First-principles data

BaPPt in No. 198, neutral vacancy on the P sublattice (VP), 24-atom cell, from the pure elements | r²SCAN (remark: doubtful: it includes the strain energy of another functional's geometry) | defect formation enthalpy ΔH_f: 2.9 eV
chalcopyrite AlCuS2, neutral Cu-on-Al antisite (CuAl), 32-atom cell, from the pure elements | GGA-PBE (remark: doubtful: it includes the strain energy of another functional's geometry) | defect formation enthalpy ΔH_f: 2.3 eV
ordered Ga0.5Al0.5N in No. 156, neutral Al-on-Ga antisite (AlGa), under +0.5% of biaxial strain in the (0001) plane, 36-atom cell, from the pure elements | LAK (remark: doubtful: it includes the strain energy of another functional's geometry) | defect formation enthalpy ΔH_f: -1.9 eV
AlGaO3 in No. 155, neutral vacancy on the Al sublattice (VAl), 40-atom cell, from the pure elements | GGA-PBEsol | defect formation enthalpy ΔH_f: 12.2 eV
Bi3SeTe2 in No. 156, neutral vacancy on the Se sublattice (VSe) (site 2 of 2), 36-atom cell, from the pure elements | LDA (remark: doubtful: it includes the strain energy of another functional's geometry) | defect formation enthalpy ΔH_f: 2.2 eV
orthorhombic CuO2Sr, neutral Li interstitial defect (Li_i), 32-atom cell, from the pure elements | r²SCAN (remark: doubtful: it includes the strain energy of another functional's geometry) | defect formation enthalpy ΔH_f: -0.8 eV
C15 V2Zr, neutral vanadium-on-Zr antisite, 24-atom cell, V-rich | AM05 (remark: doubtful: it includes the strain energy of another functional's geometry) | defect formation enthalpy ΔH_f: 0.8 eV
AuAgTe4 in P2/c, neutral Ag vacancy, 24-atom cell, from the pure elements | SevenNet-l3i5 (machine-learned potential) | defect formation enthalpy ΔH_f: 0.3 eV
Ti2TaRu3 in P4/mmm, neutral Ru-on-Ti antisite, 24-atom cell, from the pure elements | LDA | defect formation enthalpy ΔH_f: 2.7 eV
ordered Si0.5Ge0.375Sn0.125 in No. 25, neutral vacancy on the Si sublattice (VSi) (site 1 of 4), 32-atom cell, from the pure elements | LDA (remark: doubtful) | defect formation enthalpy ΔH_f: 2.9 eV
Ruddlesden-Popper MnO4Sr2, neutral native O interstitial (O_i), 28-atom cell, from the pure elements | GGA-PBEsol | defect formation enthalpy ΔH_f: 1.1 eV
Cd2MgO6Zn3 in No. 8, neutral vacancy on the O sublattice (VO) (site 1 of 6), 36-atom cell, from the pure elements | MACE-MPA-0 (machine-learned potential) | defect formation enthalpy ΔH_f: 2.9 eV